{"formula": "a-InGaZnO₄ (low density, 5.53 g/cc)", "case": "O atom (bonded to 1 Ga and 2 Zn; 3.61 Å from the defect) at an O vacancy (charge 0; the missing O was bonded to 1 In and 2 Ga; nearest metals Ga at 1.5 Å, In at 1.7 Å, Ga at 2.5 Å, Zn at 3.3 Å and In at 3.4 Å)", "xc": "LAK on r2SCAN geometries", "remark": "such values missed their lab check; a learned potential made the glass", "¹⁷O C_Q [MHz]": 4.18}
{"formula": "amorphous In-Ga-Zn-O (In:Ga:Zn = 5:1:3)", "case": "O atom (bonded to 2 Ga and 1 Zn; 3.88 Å from the defect) at interstitial H (charge +1; as a hydroxyl; nearest metals Zn at 2.4 Å, In at 2.6 Å, Ga at 2.6 Å, In at 2.8 Å and In at 3.1 Å)", "xc": "HSE06 on r2SCAN geometries", "remark": "such values missed their lab check; a learned potential made the glass", "¹⁷O C_Q [MHz]": 4.67}